Within rev-vdW-DF2, the reaction NH3* → NH2* + H* on Mo(110) precovered with 2.3 acac per nm² (1.75 nm² cell, acac: acetylacetonate) (remark: this method missed its lab check on clean surfaces' barriers; the layer has a lower arrangement that the search missed; the clean surface's cell may differ in width) is found to have a change in apparent activation energy relative to the clean surface, both measured from the gas phase of 0.11 eV.